* hydrogenated amorphous silicon carbonitride (a-SiCN:H, 39 at.% H, Si$_{36}$N$_{22}$C$_{28}$H$_{54}$ cell), one NO molecule, single-cell bottleneck, center-to-nearest-atom distance 2.06 Å in the pristine glass, closest approach 2.21 Å between N and H, evaluated at the transition state: r2SCAN+rVV10 (remark: the glass is a bond-switching model; the search can miss sites where the gas takes an electron or reacts; the barrier is only a lower bound for its path; the top is approximate, as no saddle converged) net charge of the molecule from Bader analysis -0.08 e, spin population on the molecule normalised to that of the free molecule 0.97, length of the intramolecular bond (r$_{intra}$) 1.170 Å, greatest distance moved by any atom of the glass 0.72 Å, strain energy E$_{strain}$ of the host glass 0.11 eV
* p-OSG (SiCOH) with 2 CH3 per 3 Si (cell composition Si$_{27}$C$_{18}$O$_{45}$H$_{54}$), one CH4 molecule, transition state with a closest contact of 2.40 Å between two H atoms, at the bottleneck of one cell, centered 2.79 Å from the nearest atom of the glass before insertion: r2SCAN+rVV10 (remark: the glass is a bond-switching model; what the saddle joins is unconfirmed; one of the path's saddles is unconfirmed, so the barrier may be too low; a lower path may be missing; the top is approximate, as no saddle converged) net charge of the molecule from Bader analysis 0.01 e, internuclear distance of the longest bond in the molecule 1.091 Å, greatest distance moved by any atom of the glass 0.22 Å, strain energy E$_{strain}$ of the host glass 0.03 eV
* SiO$_{2}$ glass with six Si atoms per OH group (represented by Si$_{36}$O$_{75}$H$_{6}$), one CO molecule, static structure, most stable location in one simulation box, center-to-nearest-atom distance in undisturbed glass: 3 Å, shortest O···O contact: 3.06 Å: r2SCAN+rVV10 (remark: the glass is a bond-switching model) net charge of the molecule from Bader analysis 0.00 e, length of the intramolecular bond (r$_{intra}$) 1.137 Å, greatest distance moved by any atom of the glass 0.96 Å, strain energy E$_{strain}$ of the host glass 0.03 eV
* a-GeS$_{2}$, one H2 molecule, at the transition state in the bottleneck of one simulation cell, within a ring of 9 Ge and 8 S, centered 2.37 Å from the nearest atom of the unperturbed glass, shortest contact H···S 2.49 Å: r2SCAN+rVV10 (remark: a learned potential made the glass; the top is approximate, as no saddle converged) net charge of the molecule from Bader analysis -0.03 e, length of the intramolecular bond (r$_{intra}$) 0.746 Å, greatest distance moved by any atom of the glass 0.49 Å, strain energy E$_{strain}$ of the host glass 0.17 eV
* amorphous SiO2 of ordinary density, built by bond switching, one CO2 molecule, at one cell's bottleneck, in a ring of 7 Si and 7 O atoms, centred 2.04 Å from the nearest atom of the undisturbed glass, closest contact C to O 2.38 Å, at the transition state: r2SCAN+rVV10 (remark: the glass is a bond-switching model) net charge of the molecule from Bader analysis -0.04 e, internuclear distance of the longest bond in the molecule 1.170 Å, greatest distance moved by any atom of the glass 0.51 Å, strain energy E$_{strain}$ of the host glass 0.55 eV
* organosilicate glass (SiCOH) with one methyl group to three Si (modelled as Si30C10O55H30), one H2O molecule, at one cell's lowest site, centred 2.31 Å from the nearest atom of the undisturbed glass, closest contact H to O 1.99 Å, at rest: r2SCAN+rVV10 (remark: the glass is a bond-switching model) net charge of the molecule from Bader analysis -0.01 e, internuclear distance of the longest bond in the molecule 0.972 Å, greatest distance moved by any atom of the glass 0.12 Å, strain energy E$_{strain}$ of the host glass 0.03 eV
* amorphous AlN, one N2 molecule, at one cell's lowest site, centred 2.11 Å from the nearest atom of the undisturbed glass, closest contact N to Al 1.90 Å, at rest: r2SCAN+rVV10 (remark: a learned potential made the glass; for the intact gas, which may also react with the glass; the gas is partly an ion, which semilocal DFT favours) net charge of the molecule from Bader analysis -0.66 e, length of the intramolecular bond (r$_{intra}$) 1.149 Å, greatest distance moved by any atom of the glass 0.22 Å, strain energy E$_{strain}$ of the host glass 0.57 eV
* a-Ta$_{2}$O$_{5}$, one H2O molecule, at the transition state in the bottleneck of one simulation cell, within a ring of 7 Ta and 7 O, centered 1.98 Å from the nearest atom of the unperturbed glass, shortest contact H···O 1.80 Å: r2SCAN+rVV10 (remark: a learned potential made the glass; bonds of the glass change; for the intact gas, which may also react with the glass; one of the path's saddles is unconfirmed, so the barrier may be too low; a lower path may be missing) net charge of the molecule from Bader analysis 0.02 e, internuclear distance of the longest bond in the molecule 0.977 Å, greatest distance moved by any atom of the glass 0.95 Å, strain energy E$_{strain}$ of the host glass 1.17 eV
* phosphorus-doped oxide (PSG) with 1 P per 8 Si (Si$_{32}$P$_{4}$O$_{74}$ cell), one H2 molecule, transition state at the bottleneck of one cell, in a ring of 9 Si, 2 P and 11 O atoms, centered 1.42 Å from the nearest atom of the unperturbed glass, shortest contact H–O 1.98 Å: r2SCAN+rVV10 (remark: the glass is a bond-switching model) net charge of the molecule from Bader analysis -0.01 e, length of the intramolecular bond (r$_{intra}$) 0.742 Å, greatest distance moved by any atom of the glass 0.92 Å, strain energy E$_{strain}$ of the host glass 0.31 eV
* fluorosilicate glass (SiOF) with 7% F (modelled as Si36F8O68), one triplet O2 molecule, at one cell's lowest site, centred 3.02 Å from the nearest atom of the undisturbed glass, closest contact O to F 2.91 Å, at rest: r2SCAN+rVV10 (remark: the glass is a bond-switching model; the search can miss sites where the gas takes an electron or reacts) net charge of the molecule from Bader analysis -0.01 e, spin population on the molecule normalised to that of the free molecule 1, length of the intramolecular bond (r$_{intra}$) 1.225 Å, greatest distance moved by any atom of the glass 0.06 Å, strain energy E$_{strain}$ of the host glass 0.00 eV
* hydrogenated amorphous silicon carbide (a-SiC:H, 42 at.% H, Si$_{40}$C$_{44}$H$_{60}$ cell), one triplet O2 molecule, site of lowest insertion energy in one supercell, nearest atom of the unperturbed glass 2.45 Å from its center, tightest contact O–H 2.41 Å, thermal motion neglected: r2SCAN+rVV10 (remark: the glass is a bond-switching model; the search can miss sites where the gas takes an electron or reacts) net charge of the molecule from Bader analysis -0.04 e, spin population on the molecule normalised to that of the free molecule 0.99, length of the intramolecular bond (r$_{intra}$) 1.226 Å, greatest distance moved by any atom of the glass 0.10 Å, strain energy E$_{strain}$ of the host glass 0.01 eV
* amorphous carbon hydrogenated to 36 at.% H (model composition C$_{96}$H$_{54}$), one CO2 molecule, transition state at the bottleneck of one cell, ring of 21 C atoms, centered 1.52 Å from the nearest atom of the unperturbed glass, shortest contact O–H 1.83 Å: r2SCAN+rVV10 (remark: the glass is a bond-switching model; for the intact gas, which may also react with the glass) net charge of the molecule from Bader analysis -0.08 e, internuclear distance of the longest bond in the molecule 1.167 Å, greatest distance moved by any atom of the glass 0.68 Å, strain energy E$_{strain}$ of the host glass 0.69 eV
* a-ZrO$_{2}$, one N2 molecule, site of lowest insertion energy in one supercell, nearest atom of the unperturbed glass 2.21 Å from its center, tightest contact N–O 2.24 Å, thermal motion neglected: r2SCAN+rVV10 (remark: a learned potential made the glass; for the intact gas, which may also react with the glass) net charge of the molecule from Bader analysis -0.14 e, length of the intramolecular bond (r$_{intra}$) 1.116 Å, greatest distance moved by any atom of the glass 0.30 Å, strain energy E$_{strain}$ of the host glass 0.36 eV
* Si$_{40}$O$_{70}$ model of amorphous SiOₓ with x = 1.75, one H2O molecule, at the transition state in the bottleneck of one simulation cell, within a ring of 7 Si and 5 O, centered 1.97 Å from the nearest atom of the unperturbed glass, shortest contact H···O 2.16 Å: r2SCAN+rVV10 (remark: the glass is a bond-switching model) net charge of the molecule from Bader analysis 0.01 e, internuclear distance of the longest bond in the molecule 0.969 Å, greatest distance moved by any atom of the glass 0.52 Å, strain energy E$_{strain}$ of the host glass 0.45 eV
* a-Al$_{2}$O$_{3}$, one H2 molecule, at the transition state in the bottleneck of one simulation cell, within a ring of 5 Al and 5 O, centered 1.77 Å from the nearest atom of the unperturbed glass, shortest contact H···O 1.76 Å: r2SCAN+rVV10 (remark: a learned potential made the glass) net charge of the molecule from Bader analysis -0.08 e, length of the intramolecular bond (r$_{intra}$) 0.761 Å, greatest distance moved by any atom of the glass 0.29 Å, strain energy E$_{strain}$ of the host glass 0.38 eV
* a-HfAl$_{2}$O$_{5}$, one H2O molecule, single-cell bottleneck, center-to-nearest-atom distance 1.73 Å in the pristine glass, closest approach 1.30 Å between H and O, evaluated at the transition state: r2SCAN+rVV10 (remark: a learned potential made the glass; for the intact gas, which may also react with the glass) net charge of the molecule from Bader analysis -0.06 e, internuclear distance of the longest bond in the molecule 1.050 Å, greatest distance moved by any atom of the glass 0.53 Å, strain energy E$_{strain}$ of the host glass 1.46 eV
* a-Y$_{2}$O$_{3}$, one H2O molecule, site of lowest insertion energy in one supercell, nearest atom of the unperturbed glass 2.17 Å from its center, tightest contact H–O 1.32 Å, thermal motion neglected: r2SCAN+rVV10 (remark: a learned potential made the glass; for the intact gas, which may also react with the glass) net charge of the molecule from Bader analysis -0.12 e, internuclear distance of the longest bond in the molecule 1.088 Å, greatest distance moved by any atom of the glass 0.32 Å, strain energy E$_{strain}$ of the host glass 0.78 eV
* a-BN (sp²), one H2 molecule, site of lowest insertion energy in one supercell, nearest atom of the unperturbed glass 3.05 Å from its center, tightest contact H–B 2.97 Å, thermal motion neglected: r2SCAN+rVV10 (remark: the glass is a bond-switching model; for the intact gas, which may also react with the glass) net charge of the molecule from Bader analysis -0.01 e, length of the intramolecular bond (r$_{intra}$) 0.748 Å, greatest distance moved by any atom of the glass 0.02 Å, strain energy E$_{strain}$ of the host glass 0.00 eV
* organosilicate glass (SiCOH) with 25% of the bridging O atoms replaced by CH$_{2}$ (Si$_{32}$C$_{16}$O$_{48}$H$_{32}$ supercell), one HCl molecule, single-cell bottleneck, center-to-nearest-atom distance 1.45 Å in the pristine glass, closest approach 1.93 Å between H and O, evaluated at the transition state: r2SCAN+rVV10 (remark: the glass is a bond-switching model; what the saddle joins is unconfirmed; a lower path may be missing; the top is approximate, as no saddle converged) net charge of the molecule from Bader analysis 0.00 e, length of the intramolecular bond (r$_{intra}$) 1.295 Å, greatest distance moved by any atom of the glass 1.14 Å, strain energy E$_{strain}$ of the host glass 0.41 eV
* amorphous hydrogenated silicon nitride (SiN:H) with 20 atomic percent hydrogen (simulation cell Si$_{44}$N$_{62}$H$_{26}$), one NO molecule, site of lowest insertion energy in one supercell, nearest atom of the unperturbed glass 2.2 Å from its center, tightest contact N–H 2.25 Å, thermal motion neglected: r2SCAN+rVV10 (remark: the glass is a bond-switching model; the search can miss sites where the gas takes an electron or reacts) net charge of the molecule from Bader analysis -0.10 e, spin population on the molecule normalised to that of the free molecule 0.97, length of the intramolecular bond (r$_{intra}$) 1.171 Å, greatest distance moved by any atom of the glass 0.19 Å, strain energy E$_{strain}$ of the host glass 0.05 eV
* amorphous SiOCN (hydrogen content 11 at.%, cell composition Si$_{40}$O$_{40}$N$_{18}$C$_{10}$H$_{14}$), one HCl molecule, transition state at the bottleneck of one cell, in a ring of 7 Si, 2 N and 5 O atoms, centered 1.75 Å from the nearest atom of the unperturbed glass, shortest contact H–O 1.84 Å: r2SCAN+rVV10 (remark: the glass is a bond-switching model; for the intact gas, which may also react with the glass) net charge of the molecule from Bader analysis 0.00 e, length of the intramolecular bond (r$_{intra}$) 1.305 Å, greatest distance moved by any atom of the glass 1.53 Å, strain energy E$_{strain}$ of the host glass 1.86 eV
* amorphous Si4O5N2, one NO molecule, at one cell's lowest site, centred 2.79 Å from the nearest atom of the undisturbed glass, closest contact N to O 2.72 Å, at rest: r2SCAN+rVV10 (remark: a learned potential made the glass; the search can miss sites where the gas takes an electron or reacts; a structure isn't fully relaxed) net charge of the molecule from Bader analysis -0.03 e, spin population on the molecule normalised to that of the free molecule 0.99, length of the intramolecular bond (r$_{intra}$) 1.168 Å, greatest distance moved by any atom of the glass 0.06 Å, strain energy E$_{strain}$ of the host glass 0.02 eV
* a-Al$_{2}$SiO$_{5}$, one H2O molecule, site of lowest insertion energy in one supercell, nearest atom of the unperturbed glass 2.23 Å from its center, tightest contact H–O 1.61 Å, thermal motion neglected: r2SCAN+rVV10 (remark: a learned potential made the glass; bonds of the glass change; for the intact gas, which may also react with the glass) net charge of the molecule from Bader analysis -0.03 e, internuclear distance of the longest bond in the molecule 1.008 Å, greatest distance moved by any atom of the glass 0.46 Å, strain energy E$_{strain}$ of the host glass 0.56 eV
* amorphous SiOC (9 at.% C, no H, modeled as Si$_{42}$C$_{10}$O$_{64}$), one HCl molecule, transition state at the bottleneck of one cell, in a ring of 10 Si, 1 C and 9 O atoms, centered 2.32 Å from the nearest atom of the unperturbed glass, shortest contact H–O 1.65 Å: r2SCAN+rVV10 (remark: the glass is a bond-switching model; for the intact gas, which may also react with the glass; the top is approximate, as no saddle converged) net charge of the molecule from Bader analysis 0.02 e, length of the intramolecular bond (r$_{intra}$) 1.319 Å, greatest distance moved by any atom of the glass 0.40 Å, strain energy E$_{strain}$ of the host glass 0.81 eV
* amorphous organosilicate dielectric (SiCOH) containing one -CH3 group per silicon atom (simulated as Si$_{22}$C$_{22}$O$_{33}$H$_{66}$), one CO molecule, site of lowest insertion energy in one supercell, nearest atom of the unperturbed glass 2.07 Å from its center, tightest contact O–H 2.52 Å, thermal motion neglected: r2SCAN+rVV10 (remark: the glass is a bond-switching model) net charge of the molecule from Bader analysis -0.01 e, length of the intramolecular bond (r$_{intra}$) 1.137 Å, greatest distance moved by any atom of the glass 0.77 Å, strain energy E$_{strain}$ of the host glass 0.06 eV
* hydrogenated amorphous silicon, with 10% H (modelled as H12Si108), one CO2 molecule, at one cell's lowest site, centred 2.11 Å from the nearest atom of the undisturbed glass, closest contact O to H 2.26 Å, at rest: r2SCAN+rVV10 (remark: a learned potential made the glass; for the intact gas, which may also react with the glass) net charge of the molecule from Bader analysis -0.10 e, internuclear distance of the longest bond in the molecule 1.169 Å, greatest distance moved by any atom of the glass 0.40 Å, strain energy E$_{strain}$ of the host glass 0.16 eV
* a-HfO$_{2}$, one N2 molecule, single-cell bottleneck, center-to-nearest-atom distance 1.59 Å in the pristine glass, closest approach 2.22 Å between N and Hf, evaluated at the transition state: r2SCAN+rVV10 (remark: a learned potential made the glass; bonds of the glass change; for the intact gas, which may also react with the glass; the gas only turns or shifts at the saddle; a lower path may be missing) net charge of the molecule from Bader analysis -0.16 e, length of the intramolecular bond (r$_{intra}$) 1.109 Å, greatest distance moved by any atom of the glass 1.49 Å, strain energy E$_{strain}$ of the host glass 3.17 eV
* Si$_{28}$B$_{6}$P$_{4}$O$_{75}$ model of BPSG with three B and two P for every 14 Si, one CO2 molecule, saddle-point configuration, bottleneck ring of one model cell (5 Si, 3 B, 1 P, 9 O), center-to-nearest-atom distance 1.69 Å in the undisturbed glass, minimum contact distance 2.37 Å (C···O): r2SCAN+rVV10 (remark: the glass is a bond-switching model) net charge of the molecule from Bader analysis -0.06 e, internuclear distance of the longest bond in the molecule 1.172 Å, greatest distance moved by any atom of the glass 0.84 Å, strain energy E$_{strain}$ of the host glass 0.90 eV
* hydrogenated amorphous silicon carbonitride (a-SiCN:H, 21 at.% H, Si$_{46}$N$_{32}$C$_{26}$H$_{28}$ cell), one NH3 molecule, static structure, most stable location in one simulation box, center-to-nearest-atom distance in undisturbed glass: 1.57 Å, shortest H···H contact: 1.62 Å: r2SCAN+rVV10 (remark: the glass is a bond-switching model; bonds of the glass change; for the intact gas, which may also react with the glass) net charge of the molecule from Bader analysis -0.14 e, internuclear distance of the longest bond in the molecule 1.082 Å, greatest distance moved by any atom of the glass 0.91 Å, strain energy E$_{strain}$ of the host glass 1.30 eV
* borosilicate glass with an atomic ratio B:Si = 4:15 (modeled as Si$_{30}$B$_{8}$O$_{72}$), one H2 molecule, site of lowest insertion energy in one supercell, nearest atom of the unperturbed glass 2.95 Å from its center, tightest contact H–O 2.78 Å, thermal motion neglected: r2SCAN+rVV10 (remark: the glass is a bond-switching model) net charge of the molecule from Bader analysis 0.00 e, length of the intramolecular bond (r$_{intra}$) 0.746 Å, greatest distance moved by any atom of the glass 0.11 Å, strain energy E$_{strain}$ of the host glass -0.01 eV
* amorphous SiBCN (hydrogen content 8 at.%, cell composition Si$_{28}$B$_{24}$N$_{54}$C$_{8}$H$_{10}$), one H2O molecule, site of lowest insertion energy in one supercell, nearest atom of the unperturbed glass 2.12 Å from its center, tightest contact O–Si 1.86 Å, thermal motion neglected: r2SCAN+rVV10 (remark: the glass is a bond-switching model; for the intact gas, which may also react with the glass) net charge of the molecule from Bader analysis -0.09 e, internuclear distance of the longest bond in the molecule 1.009 Å, greatest distance moved by any atom of the glass 0.19 Å, strain energy E$_{strain}$ of the host glass 0.56 eV
* Si$_{44}$O$_{66}$ model of amorphous SiOₓ with x = 1.5, one H2 molecule, at the transition state in the bottleneck of one simulation cell, within a ring of 8 Si and 6 O, centered 2.05 Å from the nearest atom of the unperturbed glass, shortest contact H···O 2.05 Å: r2SCAN+rVV10 (remark: the glass is a bond-switching model) net charge of the molecule from Bader analysis -0.01 e, length of the intramolecular bond (r$_{intra}$) 0.740 Å, greatest distance moved by any atom of the glass 0.37 Å, strain energy E$_{strain}$ of the host glass 0.18 eV